Computed values

WC predicts that B20 NiSi (+1.6% biaxial strain in the (001) plane) has a density of states within about 0.2 eV of the Fermi level of 0.331 states/eV per atom.

PW91 gives Co2OS in P-6m2 (at 10 GPa) a density of states within about 0.2 eV of the Fermi level of 0.532 states/eV per atom and a mean Fermi velocity of 2.008 10⁵ m/s.

GGA-PBE gives hcp Os (at 4 GPa) a density of states within about 0.2 eV of the Fermi level of 0.593 states/eV per atom, a mean Fermi velocity of 7.771 10⁵ m/s, a Drude plasma energy (mean over directions) of 8.433 eV, a Drude plasma energy (in the basal plane) of 7.948 eV, a Drude plasma energy (along c) of 9.329 eV and a resistivity times mean free path, ρλ (mean over directions) of 5.554 10⁻¹⁶ Ω m².

DFT-LDA predicts that orthorhombic SbBN2 in Amm2 (on the lattice of AlBN2) has a density of states within about 0.2 eV of the Fermi level of 0.505 states/eV per atom and a mean Fermi velocity of 5.040 10⁵ m/s.

PW91 gives L10 InMg (+1% biaxial strain in the (110) plane) a density of states within about 0.2 eV of the Fermi level of 0.423 states/eV per atom and a mean Fermi velocity of 12.48 10⁵ m/s.

PW91 predicts that L12 NiFe3 in Pm-3m (on the lattice of Fe3Ga) has a density of states within about 0.2 eV of the Fermi level of 1.271 states/eV per atom, a mean Fermi velocity of 2.738 10⁵ m/s, a spin polarisation near the Fermi level of -49.30 % and a largest spin moment on one atom of 2.561 μB.

r²SCAN gives RuNiSnSi in Pmn21 (+1.6% biaxial strain in the (100) plane) a density of states within about 0.2 eV of the Fermi level of 0.428 states/eV per atom.

GGA-PBEsol gives hcp Ir a density of states within about 0.2 eV of the Fermi level of 1.165 states/eV per atom, a mean Fermi velocity of 5.456 10⁵ m/s, a shear modulus (Hill average) of 161.2 GPa, a Young's modulus (Hill average) of 424.7 GPa, an elastic constant C11 of 664.7 GPa and an elastic constant C12 of 230.9 GPa. Measurements on Ir (fcc, Fm-3m) find a shear modulus of 210 GPa (298 K, annealed) and a Young's modulus of 528 GPa (293 K).

GGA-PBEsol predicts that a nanosheet of WS2 has a density of states within about 0.2 eV of the Fermi level of 0.402 states/eV per atom and a mean in-plane Young's modulus of the sheet of 105.7 N/m.

GGA-PBEsol gives Au3Ag2In2Bi3 in C2/m (remark: doubtful: the k-mesh, or the interpolation on it, may be too coarse) a density of states within about 0.2 eV of the Fermi level of 0.428 states/eV per atom.

GGA-PBE predicts that tetragonal Pt2Co3Mn3 in P-4m2 (+1% uniaxial strain along [001], other dimensions held) has a density of states within about 0.2 eV of the Fermi level of 1.448 states/eV per atom, a spin polarisation near the Fermi level of -11.64 %, a largest spin moment on one atom of 3.301 μB, an energy relative to the unstrained cell of 0.586 meV/atom and a uniaxial stress, positive in tension of 1.491 GPa.

r²SCAN predicts that VCo2Sn in Fm-3m has a density of states within about 0.2 eV of the Fermi level of 0.805 states/eV per atom, a mean Fermi velocity of 1.757 10⁵ m/s, a spin polarisation near the Fermi level of 99.99 % and a largest spin moment on one atom of 1.191 μB.

GGA-PBEsol gives cubic Ti2Ru in Fm-3m (on the lattice of CoTi2) a density of states within about 0.2 eV of the Fermi level of 1.404 states/eV per atom.

revPBE predicts that NbTiCN in R3m has a density of states within about 0.2 eV of the Fermi level of 0.359 states/eV per atom and a mean Fermi velocity of 6.018 10⁵ m/s.

GGA-PBE gives trigonal Zn3CuO4 in P3m1 (on the lattice of CdZn3O4) a density of states within about 0.2 eV of the Fermi level of 0.458 states/eV per atom, a spin polarisation near the Fermi level of -45.77 % and a largest spin moment on one atom of 0.330 μB.

rev-vdW-DF2 predicts that trigonal PdTeSe in P3m1 has a density of states within about 0.2 eV of the Fermi level of 0.458 states/eV per atom and a mean Fermi velocity of 5.796 10⁵ m/s.